{"formula": "non-crystalline In–Ga–Zn oxide with [In]:[Ga]:[Zn] = 1:4:1", "case": "O atom (bonded to 3 Ga at 1.84 to 1.98 Å), pristine structure from quench run 3", "xc": "HSE06 on r2SCAN geometries", "remark": "such values missed their lab check; a learned potential made the glass", "¹⁷O QCC (C_Q) [MHz]": 5.46}
{"formula": "a-Ga2O3", "case": "O atom (bonded to 3 Ga; 2.46 Å from the defect) at interstitial H (charge -1; as H on metal; nearest metals Ga at 1.6 Å, Ga at 1.8 Å, Ga at 3.3 Å, Ga at 3.3 Å and Ga at 3.4 Å)", "xc": "DFT (r2SCAN)", "remark": "such values missed their lab check; a learned potential made the glass; usually not the lowest form at this charge", "¹⁷O QCC (C_Q) [MHz]": 5.66, "quadrupolar asymmetry parameter η_Q": 0.53}
{"formula": "non-crystalline In–Ga–Zn oxide with [In]:[Ga]:[Zn] = 2:3:1", "case": "O atom (bonded to 2 In and 1 Ga at 1.86 to 2.18 Å), pristine structure from quench run 7", "xc": "HSE06 on r2SCAN geometries", "remark": "such values missed their lab check; a learned potential made the glass", "¹⁷O QCC (C_Q) [MHz]": 5.29}
{"formula": "amorphous In-Ga-O with In:Ga = 3:1", "case": "O atom (bonded to 3 In and 1 Ga at 1.89 to 2.28 Å), pristine structure from quench run 5", "xc": "HSE06 on r2SCAN geometries", "remark": "such values missed their lab check; a learned potential made the glass", "¹⁷O QCC (C_Q) [MHz]": 1.76}
{"formula": "amorphous Ga-Zn-O with Ga:Zn = 1:1", "case": "O atom (bonded to 1 Ga and 2 Zn; 2.61 Å from the defect) at interstitial H (charge +1; as a hydroxyl; nearest metals Ga at 2.4 Å, Ga at 2.5 Å, Ga at 2.6 Å, Zn at 2.9 Å and Zn at 3.1 Å)", "xc": "DFT (r2SCAN)", "remark": "such values missed their lab check; a learned potential made the glass; includes a lasting rearrangement of the glass; the sign means little, as η is near 1", "¹⁷O QCC (C_Q) [MHz]": -4.62, "quadrupolar asymmetry parameter η_Q": 0.90}
{"formula": "amorphous Ga-Zn-O with Ga:Zn = 2:1", "case": "O atom (bonded to 2 Ga and 1 Zn; 2.77 Å from the defect) at interstitial H (charge -1; as a hydroxyl; nearest metals Zn at 2.3 Å, Ga at 2.4 Å, Zn at 2.9 Å, Ga at 2.9 Å and Ga at 3.1 Å)", "xc": "LAK on r2SCAN geometries", "remark": "such values missed their lab check; a learned potential made the glass; metals trap two of the electrons; includes a lasting rearrangement of the glass", "¹⁷O QCC (C_Q) [MHz]": 4.74}
{"formula": "amorphous In-Ga-O with In:Ga = 1:5", "case": "O atom (bonded to 3 Ga at 1.87 to 1.89 Å), pristine structure from quench run 3", "xc": "DFT (r2SCAN)", "remark": "such values missed their lab check; a learned potential made the glass", "¹⁷O QCC (C_Q) [MHz]": 6.13, "quadrupolar asymmetry parameter η_Q": 0.27}
{"formula": "amorphous In-Zn-O with In:Zn = 5:1", "case": "O atom (bonded to 4 In at 2.04 to 2.33 Å), pristine structure from quench run 7", "xc": "HSE06 on r2SCAN geometries", "remark": "such values missed their lab check; a learned potential made the glass", "¹⁷O QCC (C_Q) [MHz]": 2.92}
{"formula": "non-crystalline In–Ga–Zn oxide with [In]:[Ga]:[Zn] = 4:1:1", "case": "O atom (bonded to 4 In at 2.15 to 2.30 Å), pristine structure from quench run 7", "xc": "DFT (r2SCAN)", "remark": "such values missed their lab check; a learned potential made the glass", "¹⁷O QCC (C_Q) [MHz]": -2.54, "quadrupolar asymmetry parameter η_Q": 0.63}
{"formula": "amorphous Ga-Zn-O with Ga:Zn = 1:2", "case": "O atom (bonded to 4 Zn; 3.52 Å from the defect) at interstitial H (charge -1; as H on metal; nearest metals Zn at 1.7 Å, Ga at 1.7 Å, Zn at 2.7 Å, Zn at 3.0 Å and Zn at 3.1 Å)", "xc": "HSE06 on r2SCAN geometries", "remark": "such values missed their lab check; a learned potential made the glass; usually not the lowest form at this charge", "¹⁷O QCC (C_Q) [MHz]": -1.94}
{"formula": "amorphous In-Ga-O with In:Ga = 1:2", "case": "O atom (neighbours Ga at 1.83 Å (which has 4 O), Ga at 1.85 Å (4 O), In at 2.53 Å (6 O); 2.79 Å from the defect) at an O vacancy (charge +2; the missing O was bonded to 1 In and 3 Ga; nearest metals Ga at 1.8 Å, Ga at 2.3 Å, In at 2.8 Å, Ga at 3.2 Å and Ga at 3.5 Å)", "xc": "DFT (r2SCAN)", "remark": "such values missed their lab check; a learned potential made the glass", "¹⁷O QCC (C_Q) [MHz]": 5.00, "quadrupolar asymmetry parameter η_Q": 0.39}
{"formula": "amorphous In-Ga-Zn oxide (In:Ga:Zn = 5:1:6)", "case": "O atom (bonded to 1 In, 1 Ga and 2 Zn; 3.39 Å from the defect) at interstitial H (charge +1; as a hydroxyl; nearest metals In at 2.4 Å, Zn at 2.5 Å, In at 2.6 Å, In at 2.7 Å and In at 3.0 Å)", "xc": "HSE06 on r2SCAN geometries", "remark": "such values missed their lab check; a learned potential made the glass; the sign means little, as η is near 1", "¹⁷O QCC (C_Q) [MHz]": 3.58}
{"formula": "non-crystalline In–Ga–Zn oxide with [In]:[Ga]:[Zn] = 3:2:1", "case": "O atom (bonded to 3 In and 1 Ga at 1.98 to 2.29 Å), pristine structure from quench run 3", "xc": "HSE06 on r2SCAN geometries", "remark": "such values missed their lab check; a learned potential made the glass", "¹⁷O QCC (C_Q) [MHz]": 3.30}
{"formula": "amorphous Ga-Zn-O with Ga:Zn = 5:1", "case": "O atom (bonded to 3 Ga; 2.71 Å from the defect) at an O vacancy with one H 2.1 Å away (charge -1; as H on metal; the missing O was bonded to 3 Ga; the metals nearest to the vacant site are Ga at 1.5 Å, Ga at 1.6 Å, Ga at 2.1 Å, Ga at 3.2 Å and Zn at 3.3 Å)", "xc": "DFT (r2SCAN)", "remark": "such values missed their lab check; a learned potential made the glass; metals trap two of the electrons", "¹⁷O QCC (C_Q) [MHz]": 5.15, "quadrupolar asymmetry parameter η_Q": 0.09}
{"formula": "non-crystalline In–Ga–Zn oxide with [In]:[Ga]:[Zn] = 1:3:6", "case": "O atom (neighbours Ga at 1.82 Å (which has 4 O), Zn at 1.91 Å (4 O), In at 2.08 Å (4 O); 3.29 Å from the defect) at an O vacancy holding two H (charge 0; as two H on metals; the missing O was bonded to 4 Zn; nearest metals Zn at 1.8 Å, Zn at 2.1 Å, Zn at 2.4 Å, Zn at 2.8 Å and Ga at 3.4 Å)", "xc": "DFT (r2SCAN)", "remark": "such values missed their lab check; a learned potential made the glass", "¹⁷O QCC (C_Q) [MHz]": 5.10, "quadrupolar asymmetry parameter η_Q": 0.12}
{"formula": "amorphous In-Ga oxide (In:Ga = 2:1)", "case": "O atom (bonded to 2 In and 1 Ga; 2.70 Å from the defect) at interstitial H (charge -1; as H on metal; nearest metals Ga at 1.6 Å, In at 2.3 Å, In at 2.9 Å, In at 3.5 Å and In at 3.6 Å)", "xc": "HSE06 on r2SCAN geometries", "remark": "such values missed their lab check; a learned potential made the glass; usually not the lowest form at this charge; includes a lasting rearrangement of the glass", "¹⁷O QCC (C_Q) [MHz]": 5.97}
{"formula": "amorphous In-Ga oxide (In:Ga = 1:1)", "case": "O atom (bonded to 3 In and 1 Ga; 2.43 Å from the defect) at interstitial H (charge +1; as a hydroxyl; nearest metals In at 2.4 Å, Ga at 2.4 Å, Ga at 2.5 Å, In at 2.6 Å and In at 3.8 Å)", "xc": "LAK on r2SCAN geometries", "remark": "such values missed their lab check; a learned potential made the glass", "¹⁷O QCC (C_Q) [MHz]": 3.23}
{"formula": "non-crystalline In–Ga–Zn oxide with [In]:[Ga]:[Zn] = 2:1:3", "case": "O atom (bonded to 4 Zn; to 3 Zn without the defect; 2.88 Å from the defect) at an O vacancy holding two H (charge 0; as two H on metals; the missing O was bonded to 3 In and 1 Zn; nearest metals In at 2.0 Å, In at 2.1 Å, Zn at 2.5 Å, In at 2.6 Å and Zn at 3.2 Å)", "xc": "LAK on r2SCAN geometries", "remark": "such values missed their lab check; a learned potential made the glass", "¹⁷O QCC (C_Q) [MHz]": 2.13}
{"formula": "a-InGaZnO4 obtained at a quenching rate of 3 K ps⁻¹", "case": "O atom (bonded to 3 In and 1 Zn; 3.45 Å from the defect) at an O vacancy holding one H (charge +1; as H on metal; the missing O was bonded to 1 In, 1 Ga and 1 Zn; nearest metals Zn at 1.8 Å, In at 2.0 Å, Ga at 2.5 Å, Ga at 3.3 Å and In at 3.7 Å)", "xc": "LAK on r2SCAN geometries", "remark": "such values missed their lab check; a learned potential made the glass", "¹⁷O QCC (C_Q) [MHz]": 2.15}
{"formula": "amorphous In-Zn-O with In:Zn = 1:1", "case": "O atom (bonded to 1 In and 3 Zn; 2.99 Å from the defect) at interstitial H (charge -1; as a hydroxyl; nearest metals Zn at 2.6 Å, Zn at 2.6 Å, In at 2.7 Å, In at 2.7 Å and Zn at 3.0 Å)", "xc": "DFT (r2SCAN)", "remark": "such values missed their lab check; a learned potential made the glass; it may ionize in a larger cell; metals trap two of the electrons, and in HSE06 such forms are almost never as stable as charge +1; includes a lasting rearrangement of the glass", "¹⁷O QCC (C_Q) [MHz]": 2.38, "quadrupolar asymmetry parameter η_Q": 0.89}
{"formula": "non-crystalline In–Ga–Zn oxide with [In]:[Ga]:[Zn] = 1:3:2", "case": "O atom (bonded to 2 Ga and 1 Zn; 2.79 Å from the defect) at an O vacancy (charge +2; the missing O was bonded to 2 Ga and 1 Zn; nearest metals Ga at 2.0 Å, Zn at 2.2 Å, Ga at 2.2 Å, Ga at 2.9 Å and Ga at 2.9 Å)", "xc": "DFT (r2SCAN)", "remark": "such values missed their lab check; a learned potential made the glass", "¹⁷O QCC (C_Q) [MHz]": 5.41, "quadrupolar asymmetry parameter η_Q": 0.57}
{"formula": "non-crystalline In–Ga–Zn oxide with [In]:[Ga]:[Zn] = 2:1:2", "case": "O atom (bonded to 4 Zn; 3.68 Å from the defect) at an O vacancy holding two H (charge +2; as one H on metal and a hydroxyl; the missing O was bonded to 3 In and 1 Zn; nearest metals Zn at 1.9 Å, In at 2.1 Å, In at 2.2 Å, Ga at 3.7 Å and In at 3.8 Å)", "xc": "DFT (r2SCAN)", "remark": "such values missed their lab check; a learned potential made the glass", "¹⁷O QCC (C_Q) [MHz]": -1.59, "quadrupolar asymmetry parameter η_Q": 0.78}